Computed values

Calculations on Y,Ti-codoped polar orthorhombic (Pca2_1) Hf0.5Zr0.5O2 with Y on 6.25% and Ti on 3.12% of the cation sites and compensating vacancies on 1.56% of the O sites (stress-free, one quasi-random Zr15Hf14Y2TiO63 cell, uniform polarization reversal with oxygen crossing the cation planes, through Pbcm) with r2SCAN+rVV10 yield a mean anion displacement relative to the cations of 0.715 Å and a Z* of an anion averaged over its travel of -2.03 e.
Calculations on a free-standing 0.61 nm thick (110) film of NiAl (Pm-3m) (3 atomic layers, with 8.6 F atoms/nm² adsorbed in an ordered layer on the top face, 300 K, current along [1-10]) with PBEsol on rescaled r2SCAN geometries (remark: not checked against measurements) yield a ballistic Landauer conductance per width of 7.10 G₀/nm, a ballistic Landauer conductance per cross-sectional area G/A of 0.907 ×10¹⁵ S/m², a ratio of ballistic conductance per cross-sectional area to that of the bulk of 0.879, a conductivity relative to bulk at the same constant relaxation time of 0.707 and a ballistic conductance normalized to the clean-film value in the same crystallographic direction of 1.03.
Calculations on the band of the scissor of NH2 bonded to Si (4 modes per cell) at the reacting site before the step N-H* + Hf(MeCp)2Me(OMe) → N-Hf(MeCp)2(OMe)* + CH4 on β-Si3N4(0001) with 6.0 NH2 and 6.0 NH per nm² (1.5 nm² cell) with DFT-PBEsol (remark: not checked against measurements; rough, from few k-points) yield a per-cell infrared absorption intensity summed over x and y in the surface plane of 46 km/mol.
With ωB97M-V//r2SCAN+rVV10, we obtain for the reaction O-H* + Hf(OtBu)4 → O-Hf(OtBu)3* + tBuOH (Hf(OtBu)4 = tetrakis(tert-butoxo)hafnium) at a full inhibitor layer of acetic acid (bound by AcOH + OH* → C2H3O2* + H2O; 3.4 per nm²) on a-SiO2 with a surface OH coverage of 4.1 per nm² (1.45 nm² cell) (remark: not checked against measurements; one patch of a glass that a learned potential made; the slab has a lower form) a ΔE, separated reactants → adsorbed products of -0.79 eV.
With PBEsol on HSE06 geometries, we obtain for Pt at the Ga position in alpha-GaN (charge 0, spin 3/2, about C3v symmetry, nucleus: Pt with 4 N at 2.09 to 2.10 Å, part of the defect and with the most spin) a net spin within the atom's Voronoi cell of 1.400 electrons.
Calculations on a complex of a H interstitial and an O interstitial in monoclinic ZrO2 (charge 0, spin 1/2, about C1 symmetry, nucleus: Zr with 8 O at 2.06 to 2.36 Å, 4.26 Å from the atom with the most spin) with hybrid DFT (HSE06) (remark: this charge is never the stable one; the isotropic part is numerically unsure by about 3 MHz; the isotropic part lacks core polarization) yield a ⁹¹Zr isotropic hyperfine coupling constant of -5.05 MHz.
Calculations on an O atom (bonded to 1 In, 1 Ga and 2 Zn at 2.01 to 2.21 Å) in a-InGaZnO (In:Ga:Zn = 1:3:6) (defect-free, quenched sample 4) with r2SCAN with semicore states (remark: such values missed their lab check; a learned potential made the glass) yield a ¹⁷O QCC (C_Q) of -2.26 MHz.
With PBE0-D3(BJ)//ωB97X-D3(BJ), we obtain for gaseous InMe2(OSiMe3) (name: dimethyl(trimethylsiloxo)indium) (remark: not checked against measurements) a vertical ionisation energy (VIE) of 8.81 eV, an adiabatic ionization energy of 8.35 eV, an adiabatic electron affinity EA_ad of 0.69 eV and an E(neutral) − E(anion) at the anion's equilibrium geometry of 1.61 eV.
Calculations on an O atom (neighbours Zn at 2.01 Å (which has 4 O), In at 2.11 Å (5 O), In at 2.17 Å (7 O), In at 2.30 Å (6 O); 2.51 Å from the defect) at an O vacancy (charge +2; the missing O was bonded to 2 In and 1 Zn; nearest metals Zn at 2.0 Å, In at 2.4 Å, In at 2.5 Å, In at 3.4 Å and In at 3.5 Å) in amorphous In-Ga-Zn oxide (In:Ga:Zn = 5:1:3) with r2SCAN ΔSCF (remark: not checked against measurements; a learned potential made the glass; without the cell's charged background, about 0.2 eV higher per unit of positive charge) yield an O 1s core-level shift (CLS) from the mean O binding energy in the pristine film of 0.32 eV.
Calculations on glide on (111) with slip vector 1/2[1-10] in cubic PbSe (Fm-3m, No. 225) with DFT (r2SCAN) (remark: not checked against measurements; the crystal is soft or unstable, so it depends on the cell's height) yield an unstable stacking fault energy γ_usf with relaxation only normal to the slip plane of 476 mJ/m², a fractional slip displacement at the energy maximum, relaxed only along the plane normal of 0.5 and a theoretical shear strength from the maximum slope of the γ-surface slip path, with relaxation only perpendicular to the slip plane of 3.69 GPa.
Calculations on the fragmentation of the adsorbed aluminum amidinate Al(Me-amd)(CH3)2 into adsorbed Al(Me-amd)(CH3) and adsorbed CH3 on CoAl(110) terminated by a plane of aluminum and cobalt atoms (Me-amd: N,N'-dimethylacetamidinate) with r2SCAN+rVV10//rev-vdW-DF2 (remark: the same calculation in rev-vdW-DF2 missed its lab check; a bond is so stretched that an adsorbate may be little more than its pieces; the slab's lower magnetic state isn't used) yield an activation barrier relative to the adsorbed reactant of 0.40 eV.
Calculations on an O atom (bonded to 4 Ga; to 3 Ga without the defect; 2.60 Å from the defect) at interstitial H (charge -1; as H on metal; nearest metals Zn at 1.7 Å, Ga at 1.9 Å, Ga at 2.5 Å, Ga at 2.8 Å and Zn at 3.1 Å) in a-InGaZnO (In:Ga:Zn = 1:2:1) with DFT (r2SCAN) (remark: such values missed their lab check; a learned potential made the glass; usually not the lowest form at this charge; includes a lasting rearrangement of the glass) yield a ¹⁷O QCC (C_Q) of 4.54 MHz and a η (EFG) of 0.24.
With hybrid DFT (HSE06), we obtain for a K interstitial in anatase TiO2 (I41/amd, No. 141) a closest potassium–oxygen distance, charge state +1 of 2.28 Å.
Calculations on a H interstitial in diamond-cubic Ge (at the measured lattice, charge -1) with DFT (r2SCAN) yield a net Bader charge of one germanium atom located 1.7 Å from the centre of the defect of 0.27 e, a mean Bader charge on 3 Ge atoms at 2.6 Å from the defect centre of 0.04 e, a mean Bader charge on 3 Ge atoms at 2.8 Å from the defect centre of 0.00 e, a mean Bader charge on 3 Ge atoms at 3.0 Å from the defect centre of 0.01 e, a net Bader charge of one germanium atom located 4.4 Å from the centre of the defect of -0.01 e and a mean Bader charge on 4 Ge atoms at 4.6 Å from the defect centre of 0.00 e.
Calculations on titanium on zirconium's site in a stack of monoclinic ZrO2(010) sandwiched between TiN(001) electrodes with 5.5 more oxygen atoms per nm² (3.1 Å from the electrode's outer plane at interface 1, in the monoclinic ZrO2, at a site bonded to 7 O, 9.2×10¹³ per cm²) with DFT (r2SCAN) (remark: one site in one model) yield an electrons donated by the defect to the electrode (Bader) of -0.10, a distance from the Ti atom to its nearest bonded neighbour, O of 1.88 Å and a titanium Bader charge of 2.33 e.
Calculations on outward diffusion of B at the Co/Si-terminated CoSi(100) surface (1.3 B atoms/nm², from its most stable site up to 2.15 Å deep to that on the surface) with rev-vdW-DF2 + harmonic transition-state theory (remark: not checked against measurements; a host atom moved far off its site; metastable, as a structure with a displaced host atom lies lower) yield a common logarithm of the first-order rate constant (s⁻¹) at 200 °C of 10.1, a common logarithm of the first-order rate constant (s⁻¹) at 300 °C of 10.6 and a common logarithm of the first-order rate constant (s⁻¹) at 400 °C of 10.9.
With LAK on r2SCAN geometries, we obtain for an In atom (neighbours O at 2.06, 2.06, 2.09, 2.18 and 2.23 Å; nearest metal Zn at 2.89 Å; 3.54 Å from the defect) at an O vacancy holding one H (charge 0; as H on metal; the missing O was bonded to 1 In and 2 Ga; nearest metals Ga at 1.6 Å, In at 2.1 Å, Ga at 2.4 Å, In at 3.5 Å and Zn at 3.5 Å) in amorphous InGaZnO4 of low density (5.53 g/cm³) (remark: a learned potential made the glass; this form is never the stable one in HSE06) an atomic s spin population ρs in the PAW sphere of 0.001 electrons, an on-site p spin magnetisation within the PAW radius of 0.003 electrons and an on-site d spin population (PAW sphere) of 0.002 electrons.
Calculations on the etch step (*Ge)(*Si)SiH2 + H(g) → (*Ge)SiH3 + *Si• (H• breaking the Si-Si back bond; once the site has reacted with 1 H2) on Si0.5Ge0.5(100)-(2×1):H (one H per dimer atom) (at a site with one Si that starts bonded to H at 1.49, H at 1.49, Si at 2.35 and Ge at 2.39 Å, whose 2.35 Å bond breaks, 1.22 nm² cell) with HSE06-D3(BJ)//r2SCAN+rVV10 (remark: not checked against measurements; one random arrangement of the alloy) yield a ΔE (separated reactants → product) of -1.04 eV.
Calculations on tetragonal InNi2Sc2 (P4/mbm, No. 127) (r2SCAN structure) with r2SCAN+SOC yield an areal ballistic conductance for transport normal to the (001) plane of 0.497 ×10¹⁵ S/m², an areal ballistic conductance for transport normal to the (100) plane of 0.303 ×10¹⁵ S/m², an areal ballistic conductance for transport normal to the (110) plane of 0.294 ×10¹⁵ S/m², an areal ballistic conductance for transport normal to the (101) plane of 0.502 ×10¹⁵ S/m² and an areal ballistic conductance for transport normal to the (111) plane of 0.491 ×10¹⁵ S/m².
With r2SCAN+rVV10, we obtain for the removal of one surface atom as MoOF4(g) on F/O/Mo(110) (10.7 F nm⁻² adsorbed after ½ ML O in threefold hollows with 2×1 order) (1.12 nm² cell) (remark: not checked against measurements; a rebuilt layer, which a real surface needn't reach; an upper bound) a minimum removal energy over the sites sampled, any ligands coming from the surface of 2.61 eV.
Calculations on gas-phase negative ion formation via e⁻ + RuH2(CO)3 → RuH(CO)3 + H⁻ with B2GP-PLYP-D3(BJ)//ωB97X-D3(BJ) (remark: not checked against measurements) yield a thermochemical onset at 0 K of 2.43 eV.
Calculations on the Ni vacancy on Ni/Si-terminated fluorite NiSi2(110) (ideal cut) with PBEsol + transition-state theory with r2SCAN vibrations (remark: the same calculation in r2SCAN missed its lab check on pure metals' adatoms; its lowest form is Si vacancy plus Si on Ni's site; which defect holds an off-stoichiometry is unsure; a lower path may exist; this ideal face wouldn't be stable in equilibrium) yield a log10 of the mass-transfer surface diffusivity δs·Ds in cm^3/s along [-110] at 100 °C, stoichiometric composition of -30.1, a log10 of the mass-transfer surface diffusivity δs·Ds in cm^3/s along [-110] at 300 °C, stoichiometric composition of -23.1 and a log10 of the mass-transfer surface diffusivity δs·Ds in cm^3/s along [-110] at 400 °C, stoichiometric composition of -21.1.
With r2SCAN+rVV10 with HSE06 band edges, we obtain for a F interstitial in α-SnO (remark: an unsure finite-size correction; a lower state may be missing; a charge may not be stable; the carriers probably lie mostly on the host's atoms; this method missed its lab check) a (+1/-1) transition level above the valence band of 0.18 eV and a (+1/-1) transition level below the conduction band of 0.09 eV.
Calculations on interstitial B at the metastable form of the coincidence interface of Al-terminated θ-CuAl2(001) with Ta-terminated WC-type TaN(0001) (one solute atom per 1.08 nm², matched at 3:15 surface cells, rotated by 15°, TaN strained by 0.1% and -3.7%) with DFT-PBEsol (remark: not checked against measurements; an idealized interface, with no sites tried inside the TaN; the clean interface may be only metastable) yield a segregation energy at the most stable site, relative to an interstitial site in bulk CuAl2 (negative = favourable) of -1.31 eV.
Calculations on F⁻ formation from gaseous TiH2F by electron-induced ion-pair dissociation, leaving a rearranged TiH2⁺ fragment with r2SCAN-D4//ωB97X-D3(BJ) (remark: not checked against measurements) yield a thermochemical onset at 0 K of 9.99 eV.
Calculations on the reaction B-N + H2 → B-H + H-N of one molecule with one B-N bond in H-containing amorphous SiBCN (8 at.% H, simulated as Si28B24N54C8H10) (lowest found in a search over such bonds) with r2SCAN+rVV10 (remark: barely checked against measurements; the glass is a bond-switching model; this glass's gap and easiest reactions may be those of defects; probably about 0.2 eV too low, to judge by coupled cluster on molecules) yield a transition state energy ETS (referenced to the free gas and pristine glass) of 0.64 eV.
Calculations on monoclinic ZrO2 (P21/c) alloyed with Ge at 12.5% of the metal sites (stress-free, one quasi-random Zr28Ge4O64 cell) with r2SCAN+rVV10 (remark: the monoclinic phase is strongly distorted) yield an average transverse effective charge Z*T of Ge of 4.17 e, an average transverse effective charge Z*T of Zr of 5.28 e and an average transverse effective charge Z*T of O of -2.57 e.
With r2SCAN+rVV10, we obtain for W(NtBu)2(NMe2)2 adsorbed on bare Ru(0001) (coverage 0.63 per nm², intact) (remark: partly dissociated, with a bond stretched by over 18%; at best metastable, as a reacted form is lower in r2SCAN+rVV10) a shortest interfacial C-Ru bond, adsorbate C to substrate Ru of 2.59 Å, a shortest interfacial W-Ru bond, adsorbate W to substrate Ru of 2.35 Å, a shortest interfacial N-Ru bond, adsorbate N to substrate Ru of 2.06 Å, a shortest interfacial H-Ru bond, adsorbate H to substrate Ru of 1.93 Å, a largest Δr(W–N) upon adsorption of 0.400 Å and a largest Δr(C–N) upon adsorption of 0.066 Å.
Calculations on polar orthorhombic (Pca21) Hf0.5Zr0.5O2 with Gd on 12.5% of the cation sites and Nb on 12.5% of the cation sites (stress-free, one quasi-random Hf12Zr12Gd4Nb4O64 cell, single domain, axis 1 the long one and 3 along the polarization as counted from fluorite) with DFT (r2SCAN) (remark: not checked against measurements) yield a piezoelectric tensor component e33 of -2.05 C/m², a piezoelectric tensor component e31 of -3.02 C/m², a piezoelectric tensor component e32 of -2.28 C/m², a piezoelectric tensor component e15 of -0.44 C/m² and a piezoelectric tensor component e24 of 0.80 C/m².
With CCSD(T)//ωB97X-D3(BJ), we obtain for dissociative electron ionisation of an isolated CBrI molecule giving neutral CI, Br⁺ and 2 outgoing electrons a thermochemical onset at 0 K of 14.34 eV.
Calculations on the reaction Mo(C6H6)2 → C12H11Mo* + H* (by C-H scission, on the surface's metal atoms) at a full inhibitor layer of aniline (bound by aniline → C6H6N* + ½ H2; 4.5 per nm²), less one molecule per cell, on pristine (100) surface of TiN (1.78 nm² cell, gas at 10 Pa) with transition-state theory on rev-vdW-DF2//r2SCAN+rVV10 (remark: not checked against measurements; a structure isn't fully relaxed; assumes that the H is carried off; other bonds change too; with estimated vibrations) yield a log10 of the net rate per site in s⁻¹ at 150 °C, ignoring competing reactions of -4.8, a log10 of the net rate per site in s⁻¹ at 250 °C, ignoring competing reactions of -3.9 and a log10 of the net rate per site in s⁻¹ at 350 °C, ignoring competing reactions of -3.2.
Calculations on a Pt interstitial in 4H-SiC (net spin 0 μB at charge +2 and 1 μB at charge +1) with hybrid DFT (HSE06) (remark: such energies were too low in their lab check) yield an Eem for electron capture at q = +2 (vertical, if radiative) of 1.98 eV, a vertical defect-to-conduction-band transition energy, initial charge +1 of 3.14 eV and a vertical optical ionization energy, hole to the valence band, initial charge state +2 of 1.16 eV.